crystal	space group	case	method	remark	result
Pd8AgZn2	C2/m	(100) surface, 6.5 Å film	hybrid DFT (HSE06)	-	workfunction 4.64 eV
AgBS₂	-	film with its surfaces parallel to the (100) planes, around 13 Å in thickness, indices relative to the ordered structure's axes, outermost S exchanged for O	HISS	-	calculated smallest valence-to-conduction band gap at the same k-point 2.916 eV
NbYAsO (100)	P4/nmm	3.9 Å slab	DFT (r2SCAN)	-	mean nearest-neighbour (NN) spacing 2.423 Å; z_max − z_min of the slab's atomic positions 3.322 Å; shortest interatomic distance 2.202 Å
Zr6TiC7	C2/m	Sc substituting for Zr (site 1 of 3), 1 in 18	DFT-PBEsol	-	substitutional energy 0.98 eV
GaIr₃Y₂ (101̄0)	P6₃/mmc	9.5 Å slab	DFT (r2SCAN)	-	mean nearest-neighbour (NN) spacing 2.673 Å; z_max − z_min of the slab's atomic positions 8.119 Å; shortest interatomic distance 2.523 Å
VRbBr₃ (101̄0)	P6₃/mmc	12.7 Å slab	hybrid DFT (HSE06)	-	electron affinity 1.33 eV
SnPbO₃	P4mm	-	DFT-PBEsol	-	highest Γ-point phonon frequency of the simulation cell 760.0 cm⁻¹
Mg₂Ge	P31m	Li_Mg (4-fold site), 1 out of 18	DFT (LDA)	-	D(E) averaged from about 0.4 eV below to about 0.4 eV above E_F 0.259 states/eV per atom
MgCaSrPAs	Cmc2₁	V_Ca×, 60-atom supercell	DFT-PBEsol	-	calculated max. energy gap near E_F 1.123 eV; calculated energy gap between occupied and unoccupied states 0.000 eV
GaHf₃C	Cmcm	V_C×, 30-site supercell, all Δμ = 0 relative to the elemental phases	SevenNet-l3i5 (machine-learned potential)	-	defect formation enthalpy ΔH_f 2.49 eV
PbAgCsF₆	P312	V_F×, 27-atom supercell	hybrid DFT (HSE06)	-	mean radial displacement of the defect's first coordination shell (positive outward) -0.237 Å; displacement d_max of the most displaced host atom 0.722 Å
CoCr₂ (101)	I4/mmm	9.4 Å slab	DFT (r2SCAN)	-	mean nearest-neighbour (NN) spacing 2.337 Å; z_max − z_min of the slab's atomic positions 8.248 Å; shortest interatomic distance 2.204 Å
AgScTe₂	R3m	V_Te× (4-fold site), 28-site supercell, all Δμ = 0 relative to the elemental phases	DFT-PBEsol	-	defect formation enthalpy ΔH_f 2.29 eV
Sc₂Y₂CSb₂	I4/mmm	Bi_Sb, 1 out of 10	DFT (r2SCAN)	-	cell parameter a 4.496 Å; unit cell dimension c 15.71 Å; average distance from the dopant site to its 9 nearest neighbors 3.197 Å; relative change in mean atomic volume 0.413 %
AlBaAs₂O₈	P3̄m1	-	MACE-MPA-0 (machine-learned potential)	-	cell volume per atom 15.7 Å3/atom
Al₂InB₂As₅	R3m	Sn_As (site 3 of 5), 1 out of 15	DFT (LDA)	-	calculated energy gap between occupied and unoccupied states 0.000 eV
ScK₃H₄F₂	P1̄	-	DFT (r2SCAN)	-	calculated band gap E_g 3.34 eV
SnPtTe	Pca2₁	-	DFT-PBEsol	-	enthalpy of formation -0.55 eV/atom
Al₂Ga₂In₂P₃Sb₂As	P1	-	DFT (r2SCAN)	-	average distance from Ga to its 4 nearest neighbors 2.499 Å
MnInI₃ (001)	C2/m	10.6 Å slab	hybrid DFT (HSE06)	not the ground state	total magnetic moment per atom 1.00 Bohr magnetons per atom
Pt₁₆ZrHf	C2/m	-	MACE-MPA-0 (machine-learned potential)	-	arithmetic mean of the Voigt and Reuss shear moduli 72.69 GPa; Young's modulus E in the Hill approximation 198.1 GPa; highest Γ-point phonon frequency of the simulation cell 201.9 cm⁻¹; energy of mixing ΔE_mix (reference states: HfPt₈ and ZrPt₈, both in space group I4/mmm) 0.177 meV/atom; ν_H 0.363; v_L (polycrystal) 4.163 km/s
NbTaAsP	P1	P_As× (next to 2 Nb and 4 Ta), 24-atom supercell	optB88-vdW	-	D(E) averaged from about 0.4 eV below to about 0.4 eV above E_F 0.241 states/eV per atom
SnPdHf	P6₃mc	Hᵢ×, 36-site supercell, all Δμ = 0 relative to the elemental phases	hybrid DFT (HSE06)	doubtful: it includes the strain energy of another functional's geometry	defect formation enthalpy ΔH_f 0.82 eV
RhSeI	P21/m	sheet, 1 layer	DFT (LDA)	-	calculated smallest valence-to-conduction band gap at the same k-point 1.061 eV